First-principles data

r²SCAN+rVV10//rev-vdW-DF2 gives the reaction Ti(C6H6)2* → Ti(cyclo[CCHCHCHCHCH])(C6H6)* + H* on Al-terminated Al3Ti(110) (remark: the same calculation in rev-vdW-DF2 missed its lab check; may include the slab's own magnetism; the barrier may be too low, as DFT didn't follow the whole path) an activation barrier relative to the adsorbed reactant of 0.69 eV and an apparent activation energy relative to the gas-phase reactant of -0.10 eV.
r²SCAN+rVV10//rev-vdW-DF2 predicts that the splitting of adsorbed N2 into 2 adsorbed nitrogen atoms on the rhodium (111) surface carrying 7.9 NH species per square nanometer (simulation cell of 1.01 nm² in the surface plane) (remark: the same calculation in rev-vdW-DF2 missed its lab check on clean surfaces' barriers; the layer rearranges into a higher form than its reference, and a lower one may exist; the slab's lower magnetic state isn't used) has an activation barrier relative to the adsorbed reactant of 3.53 eV, a reverse Ea relative to isolated adsorbed products of 1.97 eV, an apparent activation energy relative to the gas-phase reactant of 3.13 eV and a change in apparent activation energy relative to the clean surface, both measured from the gas phase of 1.68 eV.
rev-vdW-DF2 predicts that the reaction Ta(N(CH3)2)2(NH)* → Ta(N(CH3)2)2* + NH* on N-terminated ε-TaN(10-11) (remark: this method missed its lab check; the saddle has no imaginary mode on a rigid slab; the barrier may be too low, as DFT didn't follow the whole path) has an activation barrier relative to the adsorbed reactant of 1.22 eV.
r²SCAN+rVV10//rev-vdW-DF2 gives the decomposition step of surface-bound cyclic C(CH2CH3)CH2CH2CH2CH to cyclic C(CH2CH3)CH2CH2CHCH plus adsorbed H on Ir(211) (remark: the same calculation in rev-vdW-DF2 missed its lab check) an activation barrier relative to the adsorbed reactant of 0.24 eV and an apparent activation energy relative to the gas-phase reactant of -2.54 eV.
rev-vdW-DF2 predicts that the reaction Sc(cyclo[CCHCHCHCH])Cp2* → ScCp2* + cyclo[CCHCHCHCH]* on Al/Sc-terminated Al3Sc(111) (remark: this method missed its lab check; the surface itself rearranges) has an activation barrier relative to the adsorbed reactant of 0.75 eV.
RPBE//rev-vdW-DF2 gives the dissociation of adsorbed CH3CH2CH2 into adsorbed CH3CHCH2 and H on Ru(0001) an activation barrier relative to the adsorbed reactant of 0.21 eV.
RPBE//rev-vdW-DF2 predicts that the dissociation of adsorbed CH3CH2I into adsorbed CH2CH2I and H on CH2CHCH2-precovered Mo(110) (2.7 CH2CHCH2 per nm²) (simulation cell of 1.12 nm² in the surface plane) (remark: the barrier may be too high, as the path starts above the reactants' lowest state; the saddle is mainly another motion than the bond's breaking; further bonds break past the saddle) has an activation barrier relative to the adsorbed reactant of 0.58 eV and a reverse Ea relative to isolated adsorbed products of 0.38 eV.
RPBE//rev-vdW-DF2 predicts that the dissociation of adsorbed CH3C(CH2)CH3 into adsorbed CH3C(CH)CH3 and H on Cu(111) (remark: the reactant is unbound in this method, so this means little) has an activation barrier relative to the adsorbed reactant of 1.69 eV.
rev-vdW-DF2 gives splitting of chemisorbed or physisorbed C2H5 into CH3* + CH2* on aluminum-terminated θ-CuAl2(001) (remark: this method missed its lab check) an activation barrier relative to the adsorbed reactant of 1.72 eV.
rev-vdW-DF2 predicts that the reaction Al(acac)* → Al* + acac* on Ni(111) (acac: acetylacetonate) (remark: this method missed its lab check) has an activation barrier relative to the adsorbed reactant of 1.71 eV.
rev-vdW-DF2 gives the reaction Mo(CH3C(CH2)(CH3)N)((CH3)3CN)* → Mo((CH3)3CN)* + CH3C(CH2)(CH3)N* on Si-terminated hexagonal MoSi2(10-11) (remark: this method missed its lab check; the saddle has no imaginary mode on a rigid slab) an activation barrier relative to the adsorbed reactant of 1.21 eV.
rev-vdW-DF2 predicts that the reaction CH3CH(CH3)NCHCHNC(CH3)CH3* → CH3CH(CH3)NCHCHNC(CH2)CH3* + H* on Al/Ni-terminated NiAl(110) (remark: this method missed its lab check) has an activation barrier relative to the adsorbed reactant of 0.87 eV.
optB88-vdW//rev-vdW-DF2 predicts that the reaction CH3CH2CH2C* → CH3CH2CHC* + H* on Al-terminated RuAl(100) (remark: the same calculation in rev-vdW-DF2 missed its lab check) has an activation barrier relative to the adsorbed reactant of 0.54 eV.
optB88-vdW//rev-vdW-DF2 gives the reaction cyclo[CH2CH2CHCHCH]* → CpH* + H* on W(110) (remark: the same calculation in rev-vdW-DF2 missed its lab check) an activation barrier relative to the adsorbed reactant of 0.19 eV.
optB88-vdW//rev-vdW-DF2 gives the reaction CH3CH(CH2)OH* → CH3C(CH2)OH* + H* on Co(0001) (remark: the same calculation in rev-vdW-DF2 missed its lab check) an activation barrier relative to the adsorbed reactant of 0.33 eV.
rev-vdW-DF2 gives splitting of chemisorbed MoI2 into adsorbed MoI and an iodine adatom on Si-terminated Mo3Si(110) (remark: this method missed its lab check) an activation barrier relative to the adsorbed reactant of 0.50 eV.
r²SCAN+rVV10//rev-vdW-DF2 gives the reaction SiI3N(C(CH3)(NCH3))(CH3)* → Me-amd* + SiI3* on Ni/Si-terminated NiSi(111) (Me-amd: N,N'-dimethylacetamidinate) (remark: the same calculation in rev-vdW-DF2 missed its lab check; a lower, chelated state may have been missed; a lower path, on which other bonds change too, may exist; only an estimate, as no saddle converged) an activation barrier relative to the adsorbed reactant of 0.87 eV.
rev-vdW-DF2 predicts that MoO2(NH2)Br* → MoO2(NH)Br* + H* on the Mo/N-terminated β-Mo2N(001) surface (remark: this method missed its lab check) has an activation barrier relative to the adsorbed reactant of 1.52 eV.
RPBE//rev-vdW-DF2 predicts that the conversion of BO* to B* + O* on a δ-Ni2Si(100) slab terminated by its Ni layer (bulk axes b < a < c) has an activation barrier relative to the adsorbed reactant of 2.16 eV.
r²SCAN+rVV10//rev-vdW-DF2 predicts that the reaction Ru(dmbd)(CO)* → Ru(CO)* + dmbd* on Ru/Si-terminated CsCl-type RuSi(110) (dmbd: 2,3-dimethylbutadiene) (remark: the same calculation in rev-vdW-DF2 missed its lab check) has an activation barrier relative to the adsorbed reactant of 2.01 eV.
optB88-vdW//rev-vdW-DF2 gives the reaction cyclo[CCHCHCHCHCH]* → cyclo[CCCHCHCHCH]* + H* on Si-terminated C54-TiSi2(111) (remark: the same calculation in rev-vdW-DF2 missed its lab check) an activation barrier relative to the adsorbed reactant of 1.29 eV.
RPBE//rev-vdW-DF2 gives breakdown of Al(CH3)2 already adsorbed on Al/Rh-terminated RhAl(110) into Al(CH3)* and CH3* an activation barrier relative to the adsorbed reactant of 0.25 eV.
RPBE//rev-vdW-DF2 predicts that splitting of chemisorbed SiBrI2 into adsorbed SiBrI and an iodine adatom on Si-terminated TaSi2(10-12) has an activation barrier relative to the adsorbed reactant of 0.11 eV.
r²SCAN+rVV10//rev-vdW-DF2 predicts that the reaction Al(N(CH3)2)Cl* → AlCl* + N(CH3)2* on Al/Co-terminated CoAl(110) (remark: the same calculation in rev-vdW-DF2 missed its lab check; the slab's lower magnetic state isn't used) has an activation barrier relative to the adsorbed reactant of 0.40 eV.